Calculated properties

## reaction RhCl(CO)<sub>2</sub>* + H* → Rh(CO)<sub>2</sub>* + HCl* on Rh(211) precovered with 11.2 H per nm², cell cross-section 1.07 nm^2
r2SCAN+rVV10//rev-vdW-DF2 results
remark: the same calculation in rev-vdW-DF2 missed its lab check on clean surfaces' barriers; the barrier may be too low, as DFT didn't follow the whole path; DFT didn't follow the whole path; the slab's lower magnetic state isn't used
activation barrier from the separately adsorbed reactants: 1.54 eV